Calculated properties

r²SCAN gives AgNpO4 [Cmmm, No. 65] a formation enthalpy of -2.0 eV/atom.

a learned potential, on slabs that it relaxed and DFT didn't gives MnO2 [I4/m] a weighted surface energy ⟨γ⟩ from the Wulff construction (slabs optimised with an ML potential, not with DFT) of 1.14 J/m², an area fraction of the dominant facet family in the Wulff shape (MLIP-relaxed slabs, no DFT relaxation) of 34 %, an equilibrium morphology flatness from MLFF-optimised slabs without DFT re-optimisation of 1, a Wulff shape elongation (MLIP-relaxed slabs, no DFT relaxation) of 1.62 and a Wulff shape sphericity (MLIP-relaxed slabs, no DFT relaxation) of 0.91.

r²SCAN predicts that AgBiO3 [Pnn2] has a formation enthalpy of -0.6 eV/atom.

r²SCAN predicts that Mn4Ir5Pd3 [P4mm] has a magnetic moment of 0.0 μ_B/atom.

r²SCAN+rVV10 gives AcAsS [Pnma, No. 62] a formation enthalpy of -1.9 eV/atom.

r²SCAN+rVV10 predicts that W2SeS3 [P63/mmc, No. 194] has a volume per atom of 19 Å^3/atom.

r²SCAN+rVV10 gives a Sc6HfZr2N6(2-1-12) slab [P-31m, No. 162] an E_surf of 1.7 J/m².

r²SCAN predicts that Si15O8N14 [Cmc21] has a volume per atom of 12 Å^3/atom.

Experimentally, Fe2Mo3O12 (P21/c) has an ordered moment of 4.34 μB (for Fe, neutron diffraction). r²SCAN+U predicts that Fe2Mo3O12 [P21/c, No. 14] has a max. atomic moment of 4.03 μB, a saturation magnetization of 0.00 T and an energy of the lowest non-ferromagnetic order relative to the ferromagnetic state of -7 meV per magnetic atom.

HSE06+D3 gives Cs2LiGaAs2 [P-4m2, No. 115] a calculated bandgap energy of 0.7 eV.

r²SCAN predicts that Sc8Ti7N14 [R-3m, No. 166] has a volume per atom of 11 Å^3/atom.

BEEF-vdW, on RPBE's structures predicts that a Ti2CN(1 0 0) slab [I41/amd, No. 141] has an E_ads(H) from BEEF-vdW of 0.09 eV.